{"formula": "quartz (SiO2)", "sg": "P3_221", "case": "P-P pair (P_Si–P_Si), net magnetization 1 μB (q = +1), 0 μB (q = 0)", "xc": "HISS", "remark": "one charge is never the lowest (negative U); one vibration describes it poorly; such barriers missed their lab check, and real ones can be far lower", "classical electron capture barrier at charge +1 from the configuration coordinate diagram [eV]": 0.45, "Marcus activation energy for electron capture by the defect in charge state +1 [eV]": 0.46, "classical barrier for hole capture at charge state 0 (configuration-coordinate diagram) [eV]": 1.18, "non-radiative hole-capture barrier by Marcus theory, starting from charge state 0 [eV]": 0.40}
{"formula": "atomic H adsorbed on Al-terminated θ-CuAl2(001) precovered with 1.1 iPr-amd per nm²", "case": "1.83 nm² cell, iPr-amd: N,N'-diisopropylacetamidinate", "xc": "optB88-vdW//rev-vdW-DF2", "remark": "the same calculation in rev-vdW-DF2 missed its lab check on clean surfaces", "E_f [reference species: H2(g)] [eV]": -0.25}
{"formula": "ZrCl3 + GeH3Cl abstraction channel of the gas-phase ZrCl4 + GeH3 reaction", "xc": "PW6B95-D3(BJ)//ωB97X-D3(BJ)", "remark": "the same calculation in ωB97M-V missed its lab check on activation energies; the saddle lies below the separated products", "activation enthalpy at 298 K relative to the separated reactants on the doublet surface [kJ mol⁻¹]": 38.6}
{"formula": "Ru(0001) (clean)", "case": "band of the C-C stretch of CH3 bonded to C (mixed with the rock of CH3 bonded to C; the higher in wavenumber of 2 such; one mode per cell) at the reacting site after the step AlMe2(OiPr) → AlMe(OiPr)* + Me*, slab model with a cell area of 1.0 nm²", "xc": "r2SCAN+rVV10", "remark": "the product may have lower forms", "average length of the bonds undergoing the stretching vibration [Å]": 1.516, "Cartesian force constant of the bonded pair projected onto the bond axis [eV/Å²]": 18.3, "relative weight of the specified vibration in the band [%]": 56}
{"formula": "bixbyite In2O3", "sg": "Ia-3", "case": "Na replacing In (Na_In), 6-fold O-coordinated In site, mean distance 2.19 Å, total magnetic moment 1 μB for q = +1 and 0 μB for q = 0", "xc": "r²SCAN", "remark": "the same atoms are lower as another defect; such energies were too low in their lab check", "vertical luminescence energy for conduction-band electron capture, initial defect charge +1 [eV]": 0.08}
{"formula": "mono-Br-terminated Si(100)-(2×1) (one Br bonded to each dimer atom)", "case": "etch step (*Si)2SiBr2 + Br2(g) → (*Si)SiBr3 + *SiBr (Br2 breaking the Si-Si back bond; once the site has reacted with 1 Br2), in-plane supercell area: 1.18 nm2", "xc": "rev-vdW-DF2//r2SCAN+rVV10", "remark": "not checked against measurements; a ligand bridges two atoms, which the equation doesn't show; includes the strain of a crowded layer; one ligand starts as a bridge to another atom; other bonds change too", "reaction energy from the separated reactants to the product [eV]": -1.02}
{"formula": "reaction Si3H8* → SiH3SiH2SiH2* + H* on Si-terminated PtSi(011) (axes b < a < c) precovered with 3.8 CH3 per nm²", "case": "periodic surface cell of 1.58 square nanometres", "xc": "RPBE//rev-vdW-DF2", "remark": "not checked against measurements", "ΔEr (each adsorbed species calculated separately) [eV]": -1.23}
{"formula": "elementary step Si3H8(ads) → SiH3SiH2SiH2(ads) + H(ads) on NiSi(111) terminated by both Ni and Si, at a 1-dimethylamino-2-propoxide precoverage of 1.9 nm⁻²", "case": "1.54 nm² cell, dmap: 1-dimethylamino-2-propoxide", "xc": "RPBE//rev-vdW-DF2", "remark": "the layer rearranges into a lower form than its reference; the layer has a lower arrangement that the search missed; getting through the layer probably has a higher barrier; no saddle, as the path falls straight to the products", "proposed-path peak energy vs. separately adsorbed products [eV]": 1.82}